Calculated properties

| compound | case | method | remark | result |
|---|---|---|---|---|
| otherwise H-covered Si(110) | band of the Si-H stretch of SiH bonded to Ge and two Si (one mode per cell) beside the reacting site before the step SiH2Cl2(g) → SiH2Cl* + Cl* (at two bonded surface atoms (bare Si and bare Ge)), 1.3 nm² cell | PBEsol | - | average length of the stretching bonds 1.512 Å |
| Mn at the (20-21)[1-210] symmetric tilt grain boundary in hcp Ru | substituting for Ru, 4.18 solute atoms per nm² | LDA | - | magnetic moment of the Mn impurity 2.48 Bohr magnetons |
| surface reaction CCHCH2CHCCHCO_ads → CHCCHCH2CHC_ads + CO_ads over Pt(111) | - | harmonic transition-state theory on r2SCAN+rVV10//rev-vdW-DF2 | the same calculation in rev-vdW-DF2 missed its lab check on barriers | log10 k_fwd (s⁻¹) at 200 °C 2.4; log10 k_fwd (s⁻¹) at 300 °C 4.4; log10 k_fwd (s⁻¹) at 400 °C 5.9; base-10 logarithm of the per-site reverse rate constant in s⁻¹ at 300 °C and unit coverages 0.2 |
| amorphous InGaZnO4 with 6.9 OH per nm² | band of the O-H stretch of weakly hydrogen-bonded OH bonded to Ga and W (one mode per cell) at the reacting site after the step O-WF5* + H2O → O-WF4(OH)* + HF (earlier: WF6 binds at O-H and loses F as HF), 1.2 nm² cell | PBEsol | one small patch, and a learned potential made the glass; the product may have lower forms | average length of the stretching bonds 0.982 Å |